First-principles data

| compound | case | functional | remark | ²⁷Al quadrupolar coupling constant [MHz] | spin density integrated over the atom's Voronoi cell [electrons] |
|---|---|---|---|---|---|
| corundum (alumina) | Cl–Ge complex (ClO–GeAl), charge +1, spin 1/2, about C1 symmetry, nucleus: Al with 5 O at 1.77 to 2.02 Å and 1 Cl at 2.12 Å, 4.07 Å from the atom with the most spin | r2SCAN on HSE06 geometries | this charge is never the stable one | -5.20 | 0.004 |